Computed values

BS (P-3m1) by rev-vdW-DF2 -> calculated smallest direct gap 3.197 eV
KCuBi2O2Se2 (P-4m2), on the lattice of AgCuBi2O2Se2 by sX-LDA -> calculated smallest direct gap 2.085 eV
Ti2Fe7 (Fmmm) by DFT-PBEsol -> average volume per atom 12 Å^3/atom
V5PtC2 (Immm) by DFT-r2SCAN -> density 8.599 g/cm^3, mean nearest-neighbour distance 2.162 Å, a-axis length 3.063 Å, b-axis length 5.447 Å, lattice parameter c 10.97 Å, mean bond length between the Pt site and its 10 nearest neighbours 2.682 Å
SrCaIn2Al2Te8 (P422) by DFT-r2SCAN -> bulk modulus B0 26 GPa
BaMgF4 (Cmcm), +2% uniaxial strain along [010] by DFT (LDA) (remark: doubtful) -> hole eff. mass (directional harmonic avg.) 7.779 m0
NbVZr2Ti4As4 (Amm2) by HSEsol -> net magnetization 0.1 Bohr magnetons per atom
ordered Zn0.25Hg0.75S (R3m) by DFT-r2SCAN -> ΔEf -0.4 eV atom⁻¹
Zr6ZnSb2 (P-62m), at 2 GPa by DFT-PBEsol -> average DOS within approximately ±0.2 eV of the Fermi level 0.634 states/eV per atom
ordered GeHgS0.5Te1.5 (P4/mmm) by DFT-r2SCAN -> average DOS within approximately ±0.2 eV of the Fermi level 0.253 states/eV per atom
Mo2W2PdPt7 (Pmm2), +1.5% biaxial strain in the (001) plane by PET-OMat-S (machine-learned potential) -> average volume per atom 16 Å^3/atom
KVHFCl2 (Pmmm) by DFT-PBEsol -> average DOS within approximately ±0.2 eV of the Fermi level 0.464 states/eV per atom, spin polarization around the Fermi energy 100 %, largest on-site spin moment 1.791 μB
NS3F (Pc) by HSE06+D3 -> calculated Eg 3.2 eV
P2S2Se (R-3m) by PET-OMat-S+D3(BJ) (machine-learned potential) -> average volume per atom 18 Å^3/atom
Zn7S3Se4 (Imm2), -1% biaxial strain in the (001) plane by DFT-r2SCAN -> a-axis length 3.883 Å, b-axis length 27.23 Å, lattice parameter c 5.598 Å, density 4.880 g/cm^3, mean nearest-neighbour distance 2.374 Å, minimum first-shell distance around Se 2.422 Å
2H-NbS2 (P63/mmc), +1.5% uniaxial strain along [1-100] by DFT (LDA) -> average DOS within approximately ±0.2 eV of the Fermi level 0.871 states/eV per atom, energy difference ΔE with respect to the unstrained lattice 2.255 meV/atom, σ (uniaxial, tension positive) 2.654 GPa